Simulation summary

r2SCAN+D3(BJ) predicts that ordered AgBr₁.₅Cl₀.₅ in Pm, #6 has a lowest ω_opt(Γ) (< 0 if imaginary) of 30.63 1/cm.
DFT-r2SCAN predicts that Zr₃Ti₃Ge₂P in P6̄2m, #189 has a lowest ω_opt(Γ) (< 0 if imaginary) of 146.2 1/cm.
DFT-HSE06 gives BaPtGa₃ in I4mm, #107 a lowest ω_opt(Γ) (< 0 if imaginary) of 74.74 1/cm.
DFT-HSE06 predicts that BaSi₂ in P6/mmm, #191 (-1% biaxial strain parallel to (112̄0)) has a lowest ω_opt(Γ) (< 0 if imaginary) of -102.9 1/cm.
DFT-PBEsol predicts that TaW2B6 in R-3m (-0.5% uniaxial strain along [11-20]) has a lowest ω_opt(Γ) (< 0 if imaginary) of 108.7 1/cm.
DFT-HSE06 predicts that Rh₂ZnSi₂ in P4/mbm, #127 has a lowest ω_opt(Γ) (< 0 if imaginary) of -43.33 1/cm.
DFT-PBEsol gives InZr₂Ti in P4/mmm, #123 a lowest ω_opt(Γ) (< 0 if imaginary) of 89.18 1/cm, a phonon contribution to the basal-plane electrical resistivity at 300 K of 37.58 μΩ-cm, a phonon-induced electrical resistivity in the c direction at 300 K of 59.53 μΩ-cm, a λ of 0.668 and an average distance an electron travels between collisions at 300 K of 3.400 nm.
DFT-PBEsol gives ZrCuPdAl in F4̄3m, #216 a lowest ω_opt(Γ) (< 0 if imaginary) of 106.7 1/cm, a λ of 0.565 and an average distance an electron travels between collisions at 300 K of 4.159 nm.
DFT-HSE06 predicts that A15 V3Si in Pm-3n has a lowest ω_opt(Γ) (< 0 if imaginary) of -373.9 1/cm.
DFT-r2SCAN predicts that CaIr2SiGe in I4mm has a lowest ω_opt(Γ) (< 0 if imaginary) of 124.2 1/cm.
DFT (LDA) gives B8 AlAs (-2.4% biaxial strain parallel to (0001)) a lowest ω_opt(Γ) (< 0 if imaginary) of 149.6 1/cm.
DFT-PBEsol predicts that KRbI2O6 in Pm has a lowest ω_opt(Γ) (< 0 if imaginary) of -37.88 1/cm.
DFT-PBEsol predicts that KMgCuSe₂ in P2/c, #13 (under 2 GPa) has a lowest ω_opt(Γ) (< 0 if imaginary) of -56.04 1/cm, an ε∞ (isotropic average) of 5.546 and a static refractive index n(0) averaged over directions of 2.355.
r2SCAN+D3(BJ) gives KNa₂LaI₆ in R3, #146 (+1.5% biaxial strain parallel to (0001)) a lowest ω_opt(Γ) (< 0 if imaginary) of 32.39 1/cm, an ε∞ (isotropic average) of 3.279, a static refractive index n(0) averaged over directions of 1.811 and a birefringence (ne − no) of 0.000.
DFT-r2SCAN predicts that ordered AlAs₀.₂Sb₀.₈ in R3m, #160 (sheared by +1.5% between the [0001] and [112̄0] axes) has a lowest ω_opt(Γ) (< 0 if imaginary) of 40.34 1/cm.
rVV10 gives H in I4/mmm (at 2 GPa) a lowest ω_opt(Γ) (< 0 if imaginary) of 238.0 1/cm.